Relaxed structures from a DFT study of Sn on Si's site near the interface of Si4O5N2 on Si(001)

They can include metastable forms and reference structures, such as a clean host or a free molecule. Learned potentials proposed many of the starting structures, and made any amorphous part.

A periodic cell (H6N22O54Si153Sn), relaxed in r2SCAN:
236
Lattice="11.5491 0 0 0 11.5491 0 -0.5436 -0.5228 28.8671" pbc="T T T"
O 10.935 7.288 0.147
O 0.379 11.289 0.361
O 3.254 11.285 0.388
Si 2.193 3.841 0.503
Si 10.282 11.38 0.541
Si 9.293 3.703 0.588
O 5.207 6.044 0.573
Si 4.597 7.543 0.635
Si 4.909 11.262 0.649
Si 5.148 3.315 0.769
Si 9.488 7.411 0.99
Si 2.303 7.52 1.019
O 1.646 2.474 1.144
Si 1.809 11.162 1.207
O 5.571 8.084 1.82
Si 9.464 1.698 1.897
Si 5.496 5.234 2.014
Si 9.54 9.527 1.98
Si 5.393 1.492 2.121
Si 1.832 5.534 2.115
Si 9.413 5.454 2.179
Si 5.533 9.665 2.299
Si 1.804 9.265 2.428
Si 1.687 1.507 2.482
Si 7.492 1.668 3.302
Si 11.391 5.501 3.446
Si 7.424 5.556 3.396
Si 7.607 9.613 3.413
Si 3.706 5.553 3.535
Si 11.312 9.382 3.545
Si 11.207 1.742 3.558
Si 3.655 1.709 3.684
Si 3.688 9.53 3.753
Si 7.475 3.615 4.745
Si 7.494 7.558 4.706
Si 11.338 7.433 4.843
Si 3.685 3.677 4.945
Si 11.347 3.656 4.897
Si 3.707 7.493 4.91
Si 11.302 11.339 4.876
Si 7.532 11.431 4.854
Si 3.621 11.406 5.078
Si 5.632 3.644 6.238
Si 9.384 3.669 6.19
Si 1.727 7.494 6.204
Si 5.647 7.514 6.209
Si 9.386 7.482 6.16
Si 1.726 3.657 6.258
Si 1.646 11.389 6.284
Si 5.626 11.37 6.261
Si 9.415 11.377 6.25
Si 1.711 1.748 7.626
Si 5.611 1.731 7.606
Si 9.435 1.755 7.589
Si 1.728 5.597 7.601
Si 5.636 5.592 7.579
Si 9.391 5.591 7.57
Si 1.696 9.431 7.559
Si 5.604 9.431 7.585
Si 9.407 9.419 7.55
Si 3.666 1.722 8.932
Si 3.682 5.603 8.935
Si 11.335 5.604 8.943
Si 7.514 9.445 8.949
Si 3.633 9.453 8.893
Si 11.338 9.451 8.919
Si 7.519 1.726 8.959
Si 11.35 1.75 8.969
Si 7.514 5.6 8.979
Si 3.673 3.646 10.271
Si 7.508 3.648 10.289
Si -0.187 3.667 10.304
Si 7.512 7.546 10.314
Si -0.189 7.559 10.29
Si 3.645 7.563 10.277
Si 3.649 11.35 10.292
Si -0.186 11.359 10.32
Si 7.512 11.359 10.336
Si 1.76 3.633 11.641
Si 9.425 3.619 11.624
Si 5.586 3.657 11.636
Si 5.565 7.634 11.632
Si 9.451 7.584 11.647
Si 1.753 -0.195 11.693
Si 5.553 -0.186 11.671
Si 9.447 -0.178 11.692
Si 1.732 7.535 11.671
Si 9.47 5.588 12.847
Si 5.527 5.665 12.854
Si 5.558 1.735 13.02
Si 1.747 5.56 12.968
Si 1.74 1.733 13.063
Si 9.436 1.74 13.061
Si 1.793 9.444 13.089
Si 5.607 9.504 13.122
Si 9.441 9.476 13.087
Si 7.506 5.757 14.043
Si -0.223 5.414 14.247
Si 3.688 5.647 14.31
Si -0.191 1.693 14.441
Si 7.474 1.708 14.384
Si 3.672 1.795 14.435
Si -0.16 9.409 14.411
Si 3.705 9.445 14.532
Si 7.55 9.614 14.524
Si 7.323 3.843 15.286
Si -0.13 7.343 15.517
Si 7.522 7.534 15.586
Si 3.61 3.786 15.749
Si -0.186 -0.241 15.818
Si 3.743 -0.112 15.815
Si -0.268 3.595 15.835
Si 3.734 7.454 15.862
Si 7.627 -0.021 16.063
Si 9.065 3.845 16.744
Si 5.62 4.437 16.799
Si 9.482 7.065 16.761
Si 5.775 6.79 16.947
Si 1.688 6.85 16.901
Si 1.755 0.197 17.006
H 1.737 1.695 16.994
Si 1.7 4.353 17.057
Si 5.588 -0.043 17.31
N 9.277 5.414 17.406
Si 9.686 -0.034 17.492
O 8.305 2.744 17.773
O 1.391 7.822 18.195
O 5.372 10.109 18.207
O 6.046 3.955 18.345
N 5.656 1.344 18.426
N 9.77 7.624 18.392
O 1.978 3.707 18.548
O 6.269 6.979 18.505
O 9.48 10.225 18.452
O 10.234 1.105 18.572
Si 6.904 2.6 18.605
Si 9.691 6.001 18.938
Si 1.851 -0.047 19.329
O 11.123 5.434 19.449
Si 9.39 8.923 19.403
N 3.564 -0.105 19.608
Si 1.822 8.367 19.645
O 3.433 8.66 19.553
Si 4.436 9.94 19.55
Si 4.543 1.32 19.786
Si 7.128 7.073 19.881
N 1.048 1.484 19.952
Si 1.919 3.039 20.029
N 7.8 8.674 19.998
N 1.181 9.981 19.955
Si 10.873 1.305 20.073
O 7.408 2.342 20.11
N 8.475 5.939 20.116
N 3.487 2.529 20.562
O 1.363 7.104 20.646
O 10.39 8.995 20.73
O 7.573 -0.276 20.775
Si 0.442 5.713 20.8
O 5.426 9.72 20.81
O 10.646 -0.035 20.947
O 10.154 2.479 20.938
H 6.138 6.852 20.935
O 1.318 4.301 20.967
Si 7.034 9.77 21.05
Si -0.063 10.148 21.128
Si 7.056 1.202 21.23
N 5.375 1.161 21.334
Si 9.012 5.68 21.724
N 10.746 5.922 22.007
H 2.915 0.532 22.085
Si 3.891 1.624 22.064
O 8.612 4.189 22.2
Si 9.238 2.705 22.287
O 7.987 1.672 22.463
O 8.109 6.744 22.55
O 7.361 9.328 22.587
O 0.7 10.219 22.562
Si 7.26 7.881 23.313
O 5.668 7.517 23.356
O 3.976 2.07 23.631
O 10.111 2.564 23.623
H 1.32 4.862 23.646
Si 10.974 6.239 23.691
Si 1.019 10.876 24.034
O 10.789 7.809 24.101
O -0.106 0.442 24.235
N 0.923 5.597 24.218
H 7.129 4.427 24.321
O 3.272 8.218 24.304
O 2.469 0.016 24.355
O 9.67 5.585 24.426
Si 4.734 7.603 24.673
Si 3.579 1.076 24.898
Si 10.572 1.64 24.868
N 7.858 7.817 24.917
N 7.139 5.03 25.131
N 0.889 9.555 25.102
O 4.62 6.106 25.34
Si 8.421 6.152 25.294
O 4.889 0.284 25.433
Si 10.914 8.841 25.356
O 9.782 9.983 25.441
Si 2.234 8.615 25.51
O 9.307 0.991 25.666
O -0.054 2.521 25.821
N 5.404 8.68 25.837
Si 1.385 5.69 25.874
Si 7.089 8.898 26.044
N 7.286 10.626 26.046
O 3.062 2.027 26.103
Si 5.767 5.228 26.122
O 1.898 7.185 26.182
Si 8.923 -0.459 26.276
O 2.471 4.543 26.316
O 2.986 9.491 26.63
Si 5.924 -0.034 26.666
N 5.138 3.752 26.743
O 10.892 8.067 26.771
Si 3.452 3.39 26.919
N 0.032 5.456 26.867
N 8.899 6.221 26.922
Si 4.46 9.159 27.177
O 6.48 1.361 27.28
O 6.312 6.103 27.386
Si 10.486 6.617 27.389
Sn 0.015 3.52 27.489
O 7.483 8.435 27.561
Si 6.084 2.816 27.906
Si 7.652 6.842 27.93
N 5.091 10.591 27.912
O 9.225 11.032 27.875
O 4.338 7.933 28.212
O 9.901 3.031 28.362
O 7.42 3.489 28.523
H 1.216 7.228 28.539
N 3.174 3.124 28.624

A periodic cell (H6N22O54Si153Sn), relaxed in r2SCAN:
236
Lattice="11.5491 0 0 0 11.5491 0 -0.5436 -0.5228 28.8671" pbc="T T T"
Si 2.138 3.412 0.23
O 10.895 7.352 0.169
O 0.391 11.088 0.367
O 3.271 11.099 0.414
Si 9.457 3.778 0.456
Si 10.312 11.318 0.511
O 5.145 6.016 0.574
Si 4.562 7.525 0.635
Si 4.92 11.202 0.648
Si 5.162 3.32 0.734
O 1.762 1.936 0.754
Si 9.449 7.432 1.008
Si 2.271 7.503 1.005
Si 1.819 11.008 1.225
O 1.931 4.228 1.618
Si 9.579 1.741 1.786
O 5.542 8.051 1.827
Si 5.43 5.231 2.03
Si 9.516 9.537 2.001
Si 5.431 1.485 2.063
Si 9.408 5.46 2.169
Si 1.788 5.693 2.34
Si 5.548 9.632 2.307
Si 1.741 1.426 2.356
Si 1.816 9.174 2.51
Si 7.551 1.706 3.213
Si 7.398 5.555 3.373
Si 7.604 9.615 3.433
Si 11.293 1.825 3.466
Si 11.323 5.618 3.542
Si 3.675 1.76 3.6
Si 3.726 5.675 3.634
Si 11.302 9.417 3.561
Si 3.715 9.559 3.777
Si 7.487 3.621 4.719
Si 7.503 7.562 4.714
Si 7.562 -0.067 4.809
Si 11.328 11.42 4.824
Si 3.683 3.71 4.917
Si 11.359 3.698 4.885
Si 11.295 7.522 4.924
Si 3.639 -0.071 5.037
Si 3.75 7.574 5
Si 1.736 3.687 6.248
Si 5.636 3.659 6.212
Si 9.393 3.684 6.176
Si 1.729 7.54 6.229
Si 9.358 7.527 6.215
Si 5.648 11.427 6.225
Si 9.44 11.427 6.216
Si 1.666 -0.112 6.253
Si 5.692 7.555 6.258
Si 1.719 1.779 7.617
Si 5.622 1.763 7.601
Si 9.44 1.783 7.586
Si 1.738 5.624 7.6
Si 5.651 5.602 7.576
Si 9.398 5.604 7.573
Si 1.706 9.488 7.556
Si 5.637 9.497 7.583
Si 9.408 9.483 7.555
Si 3.675 1.75 8.925
Si 3.695 5.625 8.93
Si 11.345 5.625 8.941
Si 3.651 9.496 8.88
Si 11.347 9.493 8.915
Si 7.527 1.756 8.96
Si 11.359 1.777 8.964
Si 7.523 5.613 8.983
Si 7.528 9.506 8.964
Si -0.178 -0.157 10.324
Si 3.661 -0.168 10.291
Si -0.177 3.69 10.304
Si 3.682 3.671 10.27
Si 7.517 3.67 10.3
Si -0.179 7.588 10.276
Si 3.659 7.595 10.26
Si 7.523 7.578 10.299
Si 7.52 -0.146 10.355
Si 9.437 3.64 11.629
Si 1.77 3.655 11.642
Si 5.592 3.68 11.642
Si 9.461 7.608 11.635
Si 5.576 7.66 11.621
Si 1.764 -0.17 11.692
Si 5.558 -0.156 11.68
Si 9.459 -0.147 11.7
Si 1.744 7.56 11.656
Si 9.481 5.615 12.843
Si 5.534 5.693 12.851
Si 5.561 1.76 13.03
Si 1.757 5.587 12.962
Si 1.749 1.754 13.065
Si 9.447 1.765 13.069
Si 1.803 9.463 13.082
Si 5.615 9.524 13.119
Si 9.45 9.496 13.081
Si 7.514 5.78 14.039
Si -0.212 5.439 14.244
Si 3.695 5.671 14.31
Si -0.179 1.71 14.445
Si 7.483 1.727 14.387
Si 3.676 1.813 14.444
Si -0.151 9.424 14.404
Si 3.712 9.458 14.529
Si 7.559 9.626 14.518
Si 7.331 3.865 15.282
Si -0.122 7.363 15.522
Si 7.531 7.55 15.59
Si -0.181 -0.23 15.814
Si 3.742 -0.103 15.814
Si -0.257 3.616 15.83
Si 3.616 3.807 15.75
Si 3.738 7.472 15.87
Si 7.634 -0.013 16.055
Si 9.077 3.862 16.736
Si 5.63 4.449 16.799
Si 9.491 7.08 16.767
Si 5.782 6.802 16.95
Si 1.69 6.873 16.915
Si 1.755 0.19 17.014
H 1.74 1.689 17.015
Si 1.705 4.373 17.058
Si 5.595 -0.046 17.298
N 9.292 5.427 17.407
Si 9.689 -0.029 17.487
O 8.317 2.754 17.756
O 1.384 7.836 18.214
O 5.383 10.109 18.202
O 6.059 3.957 18.343
N 5.666 1.349 18.401
N 9.778 7.632 18.401
O 1.98 3.712 18.542
O 6.282 6.976 18.508
O 9.479 10.234 18.455
O 10.242 1.12 18.555
Si 6.919 2.599 18.59
Si 9.706 6.007 18.943
Si 1.854 -0.05 19.341
Si 9.391 8.931 19.409
O 11.138 5.444 19.455
Si 4.443 9.939 19.543
N 3.572 -0.104 19.59
O 3.433 8.664 19.552
Si 1.823 8.37 19.668
Si 4.554 1.321 19.758
N 1.055 1.486 19.95
Si 7.14 7.064 19.885
Si 1.929 3.039 20.021
N 7.804 8.666 20.005
N 1.192 9.986 20.002
Si 10.878 1.318 20.058
O 7.432 2.319 20.089
N 8.49 5.93 20.119
N 3.5 2.527 20.54
O 1.369 7.103 20.664
O 10.385 9.008 20.739
O 7.584 -0.296 20.785
Si 0.454 5.705 20.812
O 5.426 9.714 20.807
O 10.627 -0.021 20.921
O 10.165 2.492 20.93
H 6.148 6.837 20.936
O 1.332 4.295 20.965
Si 7.033 9.755 21.059
Si -0.081 10.17 21.145
Si 7.07 1.189 21.215
N 5.388 1.153 21.302
Si 9.021 5.662 21.729
Si 3.905 1.608 22.032
N 10.756 5.889 22.022
H 2.916 0.528 22.053
O 8.621 4.172 22.213
Si 9.254 2.689 22.286
O 7.997 1.661 22.451
O 8.115 6.724 22.553
O 7.346 9.301 22.596
O 0.615 10.289 22.607
Si 7.252 7.85 23.316
O 5.661 7.478 23.354
O 4.015 2.029 23.599
O 10.138 2.513 23.613
Si 10.972 6.187 23.711
H 1.176 4.669 23.784
O 10.807 7.765 24.089
Si 1.016 10.881 24.086
O 2.513 -0.051 24.314
H 7.138 4.409 24.312
N 0.87 5.49 24.291
O 3.242 8.137 24.308
O -0.013 0.506 24.434
O 9.658 5.558 24.445
Si 4.717 7.553 24.666
Si 3.601 1.031 24.854
Si 10.525 1.659 24.936
N 7.848 7.784 24.924
N 7.145 4.998 25.133
N 0.882 9.521 25.102
O 4.623 6.06 25.337
Si 8.414 6.125 25.31
Si 10.905 8.81 25.334
O 4.902 0.254 25.426
O 9.774 9.957 25.386
Si 2.2 8.539 25.511
O 9.227 0.949 25.63
N 5.382 8.638 25.825
O 3.037 2.003 26.011
O -0.323 2.622 25.989
Si 1.331 5.59 25.954
Si 7.063 8.854 26.045
Si 5.767 5.183 26.113
N 7.274 10.575 26.054
O 1.816 7.121 26.181
Si 8.909 11.038 26.246
O 2.495 4.519 26.328
O 2.958 9.415 26.627
Si 5.913 -0.08 26.67
N 5.161 3.691 26.703
O 10.854 8.043 26.751
Si 3.464 3.334 26.856
N 8.887 6.189 26.945
N 0.018 5.402 27.023
Si 4.437 9.111 27.166
O 6.461 1.302 27.313
O 6.301 6.039 27.399
Si 10.471 6.616 27.422
O 7.448 8.394 27.564
Sn -0.456 3.526 27.744
O 9.276 10.991 27.838
Si 6.143 2.8 27.877
Si 7.626 6.806 27.943
N 5.07 10.541 27.898
O 4.342 7.89 28.209
O 7.597 3.409 28.319
N 3.198 2.991 28.531
H 1.151 7.325 28.565

A periodic cell (H6N22O54Si153Sn), relaxed in r2SCAN:
236
Lattice="11.5491 0 0 0 11.5491 0 -0.5436 -0.5228 28.8671" pbc="T T T"
O 10.894 7.466 0.138
Si 2.136 3.611 0.444
Si 9.457 3.803 0.446
O 0.405 11.162 0.396
O 3.262 11.163 0.429
Si 10.317 11.347 0.518
O 5.05 6.061 0.569
Si 4.589 7.611 0.588
Si 4.92 11.244 0.639
Si 5.162 3.344 0.743
Si 2.276 7.827 0.775
O 1.721 6.294 0.882
O 1.733 2.133 0.953
Si 9.465 7.463 1.002
Si 1.823 11.047 1.262
Si 9.575 1.758 1.79
O 5.569 8.077 1.805
Si 5.435 5.267 1.998
Si 9.509 9.559 2.004
Si 5.431 1.507 2.074
Si 9.429 5.47 2.149
Si 1.801 5.233 2.151
Si 5.547 9.655 2.299
Si 1.733 1.432 2.456
Si 1.793 9.184 2.535
Si 7.551 1.71 3.22
Si 7.409 5.572 3.342
Si 7.599 9.624 3.436
Si 11.255 1.77 3.519
Si 11.379 5.471 3.472
Si 3.676 5.577 3.537
Si 3.696 1.727 3.647
Si 11.278 9.386 3.568
Si 3.714 9.525 3.771
Si 7.48 3.634 4.704
Si 7.502 7.555 4.698
Si 7.557 -0.068 4.818
Si 11.327 7.425 4.848
Si 11.332 3.643 4.921
Si 3.685 3.686 4.93
Si 3.716 7.497 4.93
Si 11.308 11.366 4.86
Si 3.64 11.43 5.058
Si 5.639 3.653 6.214
Si 9.366 3.666 6.192
Si 1.725 7.501 6.203
Si 5.663 7.511 6.212
Si 9.383 7.48 6.167
Si 5.648 11.402 6.238
Si 9.422 11.398 6.239
Si 1.731 3.659 6.255
Si 1.661 11.406 6.265
Si 1.701 9.446 7.547
Si 9.411 9.432 7.538
Si 5.618 1.748 7.599
Si 1.717 1.754 7.623
Si 9.427 1.761 7.596
Si 1.734 5.602 7.597
Si 5.649 5.59 7.577
Si 9.392 5.59 7.573
Si 5.622 9.451 7.562
Si 3.674 1.733 8.929
Si 3.691 5.608 8.929
Si 11.341 5.608 8.94
Si 3.646 9.468 8.875
Si 7.522 9.459 8.943
Si 11.344 9.465 8.909
Si 7.517 1.734 8.967
Si 11.353 1.76 8.965
Si 7.519 5.6 8.985
Si -0.182 -0.18 10.318
Si 7.514 -0.183 10.34
Si -0.18 3.674 10.305
Si 3.679 3.655 10.272
Si 7.513 3.654 10.3
Si -0.182 7.569 10.28
Si 3.656 7.576 10.264
Si 7.518 7.556 10.308
Si 3.658 11.358 10.287
Si 1.767 3.642 11.644
Si 9.434 3.626 11.63
Si 5.589 3.666 11.644
Si 5.571 7.644 11.628
Si 9.459 7.594 11.641
Si 1.76 -0.186 11.689
Si 5.556 -0.178 11.676
Si 9.452 -0.169 11.693
Si 1.741 7.547 11.662
Si 9.478 5.6 12.848
Si 5.53 5.678 12.857
Si 5.56 1.742 13.028
Si 1.754 5.574 12.966
Si 1.746 1.74 13.064
Si 9.443 1.746 13.066
Si 1.8 9.452 13.087
Si 5.611 9.51 13.125
Si 9.448 9.483 13.086
Si 7.512 5.768 14.044
Si -0.215 5.43 14.25
Si 3.692 5.66 14.316
Si -0.183 1.7 14.445
Si 7.48 1.716 14.389
Si 3.674 1.802 14.443
Si -0.154 9.418 14.411
Si 3.709 9.451 14.536
Si 7.557 9.62 14.524
Si 7.33 3.853 15.288
Si -0.123 7.356 15.526
Si 7.529 7.541 15.592
Si -0.18 -0.235 15.824
Si 3.743 -0.107 15.823
Si -0.26 3.607 15.835
Si 3.615 3.797 15.754
Si 3.736 7.464 15.874
Si 7.634 -0.018 16.066
Si 9.074 3.858 16.744
Si 5.628 4.442 16.804
Si 9.489 7.078 16.772
Si 1.688 6.868 16.922
Si 1.757 0.188 17.024
H 1.741 1.686 17.02
Si 5.782 6.796 16.952
Si 1.704 4.366 17.064
Si 5.594 -0.044 17.312
N 9.289 5.424 17.412
Si 9.692 -0.025 17.499
O 8.314 2.753 17.769
O 1.385 7.839 18.217
O 5.376 10.11 18.21
O 6.056 3.955 18.349
N 5.668 1.346 18.423
N 9.776 7.632 18.407
O 1.979 3.707 18.548
O 6.283 6.98 18.508
O 9.489 10.235 18.464
O 10.241 1.128 18.566
Si 6.918 2.6 18.606
Si 9.702 6.005 18.947
Si 1.855 -0.047 19.354
Si 9.396 8.932 19.417
O 11.135 5.441 19.456
N 3.572 -0.1 19.61
O 3.43 8.666 19.562
Si 4.439 9.942 19.554
Si 1.82 8.373 19.673
Si 4.556 1.324 19.782
Si 7.138 7.07 19.887
N 1.054 1.487 19.962
Si 1.929 3.041 20.03
N 7.806 8.673 20.009
N 1.191 9.989 20.011
Si 10.876 1.324 20.071
O 7.432 2.332 20.107
N 8.484 5.931 20.122
N 3.5 2.534 20.553
O 1.365 7.104 20.667
O 7.58 -0.283 20.79
Si 0.449 5.707 20.814
O 10.389 9.011 20.751
O 5.427 9.719 20.814
O 10.617 -0.02 20.922
H 6.145 6.845 20.936
O 10.175 2.495 20.958
O 1.329 4.298 20.97
Si 7.034 9.765 21.061
Si 7.074 1.201 21.235
Si -0.081 10.179 21.155
N 5.391 1.171 21.329
Si 9.015 5.665 21.731
N 10.749 5.893 22.018
H 2.926 0.544 22.079
Si 3.906 1.632 22.056
O 8.618 4.178 22.225
Si 9.265 2.7 22.316
O 8.012 1.664 22.469
O 8.11 6.732 22.55
O 7.348 9.313 22.597
O 0.619 10.333 22.614
O 5.663 7.481 23.35
Si 7.253 7.861 23.313
O 3.993 2.079 23.619
O 10.143 2.554 23.653
Si 10.967 6.211 23.704
H 1.17 4.69 23.773
O 10.814 7.799 24.05
Si 1.026 10.922 24.095
O 2.523 -0.016 24.339
H 7.106 4.447 24.319
N 0.866 5.511 24.28
O 3.248 8.173 24.3
O 9.652 5.593 24.446
O 0.006 0.553 24.452
Si 4.722 7.589 24.66
Si 3.602 1.075 24.879
N 7.854 7.807 24.919
Si 10.552 1.706 24.978
N 7.129 5.023 25.149
N 0.889 9.55 25.096
Si 8.406 6.147 25.316
Si 10.904 8.845 25.295
O 9.781 10.002 25.35
O 4.922 0.301 25.413
O 4.619 6.11 25.364
Si 2.204 8.563 25.503
O 9.253 0.99 25.665
N 5.396 8.706 25.785
Si 1.317 5.615 25.947
O -0.288 2.65 26.045
Si 7.076 8.891 26.031
O 3.048 2.016 26.069
Si 5.752 5.215 26.136
N 7.292 10.612 26.054
O 1.821 7.141 26.161
Si 8.93 11.068 26.246
O 2.467 4.536 26.345
O 2.964 9.423 26.635
Si 5.931 -0.034 26.658
N 5.132 3.727 26.733
O 10.833 8.08 26.706
Si 3.431 3.366 26.91
N 8.876 6.216 26.949
N -0.005 5.45 26.997
Si 4.464 9.167 27.137
O 6.483 1.345 27.296
O 6.3 6.052 27.428
Si 10.46 6.665 27.401
O 7.443 8.423 27.553
Sn -0.42 3.593 27.796
O 9.3 10.984 27.836
Si 6.135 2.827 27.878
Si 7.621 6.839 27.948
N 5.067 10.602 27.884
O 4.473 7.941 28.171
O 7.584 3.439 28.329
H 1.232 7.942 28.414
N 3.164 3.061 28.601

A periodic cell (H6N22O54Si153Sn, charge -1, net moment 1 μB), relaxed in r2SCAN:
236
Lattice="11.5491 0 0 0 11.5491 0 -0.5436 -0.5228 28.8671" pbc="T T T"
O 10.936 7.299 0.145
O 0.388 11.294 0.344
O 3.257 11.29 0.375
Si 2.197 3.851 0.513
Si 10.291 11.389 0.543
Si 9.295 3.711 0.584
O 5.214 6.053 0.568
Si 4.601 7.55 0.631
Si 4.911 11.272 0.652
Si 5.147 3.324 0.773
Si 9.491 7.423 0.995
Si 2.309 7.524 1.019
O 1.641 2.475 1.129
Si 1.814 11.168 1.2
O 5.584 8.1 1.801
Si 9.468 1.706 1.891
Si 5.503 5.244 2.013
Si 9.545 9.539 1.98
Si 5.397 1.5 2.119
Si 1.835 5.542 2.12
Si 9.418 5.461 2.176
Si 5.54 9.676 2.297
Si 1.808 9.272 2.424
Si 1.69 1.514 2.475
Si 7.497 1.679 3.294
Si 11.392 5.513 3.447
Si 7.429 5.566 3.393
Si 7.613 9.622 3.412
Si 3.713 5.564 3.534
Si 11.317 9.391 3.545
Si 11.211 1.749 3.553
Si 3.656 1.723 3.677
Si 3.694 9.539 3.747
Si 7.475 3.625 4.743
Si 7.5 7.568 4.708
Si 11.34 7.443 4.847
Si 3.688 3.688 4.945
Si 11.349 3.664 4.895
Si 3.709 7.504 4.911
Si 11.305 11.349 4.876
Si 7.538 11.443 4.851
Si 3.626 11.417 5.072
Si 5.635 3.658 6.238
Si 9.385 3.679 6.188
Si 1.73 7.506 6.205
Si 5.652 7.526 6.208
Si 9.39 7.493 6.164
Si 1.728 3.668 6.256
Si 1.652 11.398 6.282
Si 5.63 11.383 6.258
Si 9.418 11.387 6.252
Si 5.613 1.743 7.604
Si 1.714 1.758 7.623
Si 9.437 1.766 7.587
Si 1.729 5.607 7.598
Si 5.635 5.603 7.576
Si 9.397 5.6 7.567
Si 1.7 9.441 7.56
Si 5.605 9.444 7.582
Si 9.41 9.429 7.55
Si 3.669 1.734 8.932
Si 3.684 5.616 8.935
Si 11.339 5.614 8.943
Si 3.637 9.465 8.896
Si 7.517 9.459 8.947
Si 11.341 9.463 8.92
Si 7.521 1.738 8.957
Si 11.352 1.761 8.967
Si 7.516 5.613 8.975
Si -0.187 -0.176 10.322
Si 3.65 -0.187 10.296
Si 7.512 -0.178 10.336
Si -0.182 3.678 10.305
Si 3.674 3.658 10.272
Si 7.509 3.661 10.287
Si -0.186 7.57 10.29
Si 3.646 7.573 10.282
Si 7.513 7.559 10.312
Si 1.762 3.644 11.642
Si 9.427 3.631 11.621
Si 5.588 3.671 11.635
Si 5.568 7.647 11.632
Si 9.453 7.599 11.644
Si 1.753 -0.181 11.693
Si 5.555 -0.172 11.672
Si 9.446 -0.164 11.692
Si 1.734 7.549 11.67
Si 9.472 5.602 12.843
Si 5.529 5.678 12.854
Si 5.557 1.749 13.019
Si 1.748 5.574 12.967
Si 1.741 1.746 13.065
Si 9.435 1.753 13.061
Si 1.793 9.457 13.086
Si 5.607 9.518 13.123
Si 9.441 9.49 13.087
Si 7.508 5.769 14.044
Si -0.222 5.43 14.248
Si 3.689 5.662 14.311
Si -0.191 1.708 14.443
Si 7.474 1.724 14.386
Si 3.674 1.81 14.437
Si -0.159 9.424 14.41
Si 3.703 9.459 14.533
Si 7.55 9.627 14.527
Si 7.321 3.857 15.29
Si -0.13 7.359 15.518
Si 7.52 7.545 15.588
Si -0.189 -0.227 15.819
Si 3.743 -0.097 15.815
Si -0.267 3.612 15.835
Si 3.611 3.801 15.751
Si 3.733 7.469 15.863
Si 7.628 -0.01 16.062
Si 9.067 3.86 16.743
Si 5.62 4.453 16.801
Si 9.481 7.082 16.758
Si 5.774 6.802 16.946
Si 1.688 6.863 16.899
Si 1.754 0.214 17.004
H 1.73 1.711 17.009
Si 1.699 4.372 17.054
Si 5.59 -0.03 17.308
N 9.277 5.43 17.409
Si 9.685 -0.017 17.49
O 8.309 2.763 17.783
O 1.391 7.835 18.199
O 5.376 10.126 18.215
N 5.659 1.357 18.43
O 6.044 3.969 18.352
N 9.77 7.639 18.395
O 6.268 6.996 18.509
O 9.484 10.245 18.461
O 10.232 1.12 18.579
Si 6.905 2.616 18.606
O 1.977 3.726 18.55
Si 9.691 6.016 18.936
Si 1.851 -0.032 19.325
Si 9.392 8.939 19.403
O 11.122 5.449 19.452
N 3.563 -0.091 19.614
Si 1.823 8.381 19.645
O 3.433 8.675 19.561
Si 4.437 9.955 19.553
Si 4.544 1.334 19.785
Si 7.129 7.089 19.88
N 1.049 1.5 19.956
Si 1.919 3.054 20.027
N 7.802 8.689 20.002
N 1.182 9.995 19.956
Si 10.874 1.319 20.076
O 7.407 2.357 20.115
N 8.477 5.954 20.117
N 3.487 2.544 20.562
O 1.364 7.119 20.65
O 10.39 9.011 20.734
O 7.574 -0.261 20.781
Si 0.443 5.728 20.8
O 5.426 9.734 20.816
O 10.156 2.492 20.945
H 6.143 6.867 20.938
O 10.649 -0.018 20.954
O 1.32 4.316 20.97
Si 7.034 9.784 21.052
Si -0.062 10.163 21.128
Si 7.054 1.217 21.232
N 5.374 1.175 21.337
Si 9.013 5.694 21.723
N 10.747 5.934 22.008
H 2.912 0.549 22.086
Si 3.89 1.638 22.062
O 8.613 4.204 22.202
Si 9.238 2.719 22.29
O 7.986 1.687 22.467
O 8.112 6.757 22.552
O 7.361 9.341 22.59
O 0.703 10.232 22.563
Si 7.261 7.894 23.313
O 5.669 7.528 23.355
O 3.975 2.084 23.63
O 10.108 2.579 23.629
H 1.313 4.865 23.648
Si 10.974 6.25 23.691
Si 1.02 10.89 24.035
O 10.793 7.821 24.099
O -0.101 0.46 24.232
N 0.924 5.606 24.216
H 7.132 4.439 24.32
O 3.273 8.228 24.3
O 2.471 0.029 24.354
O 9.67 5.599 24.426
Si 4.736 7.615 24.672
Si 3.582 1.09 24.898
Si 10.575 1.655 24.872
N 7.858 7.83 24.916
N 7.14 5.043 25.129
N 0.89 9.568 25.101
O 4.623 6.118 25.338
Si 8.421 6.165 25.296
O 4.892 0.297 25.429
Si 10.916 8.853 25.355
O 9.784 9.996 25.436
Si 2.235 8.627 25.507
O 9.311 1 25.667
O -0.051 2.536 25.823
N 5.405 8.694 25.834
Si 1.384 5.699 25.874
Si 7.089 8.91 26.044
N 7.289 10.638 26.043
O 3.064 2.041 26.101
Si 5.769 5.239 26.123
O 1.896 7.196 26.175
Si 8.926 -0.45 26.278
O 2.474 4.557 26.312
O 2.989 9.504 26.623
Si 5.926 -0.023 26.666
N 5.139 3.764 26.741
O 10.892 8.078 26.768
Si 3.453 3.404 26.921
N 0.031 5.466 26.864
N 8.9 6.235 26.92
Si 4.461 9.169 27.176
O 6.481 1.373 27.275
O 6.316 6.117 27.381
Si 10.488 6.628 27.39
Sn 0.016 3.531 27.5
O 7.484 8.447 27.559
Si 6.081 2.826 27.91
Si 7.656 6.854 27.935
N 5.094 10.6 27.908
O 9.23 11.038 27.874
O 4.332 7.936 28.199
O 9.884 3.044 28.334
O 7.417 3.502 28.522
H 1.223 7.233 28.539
N 3.174 3.137 28.622
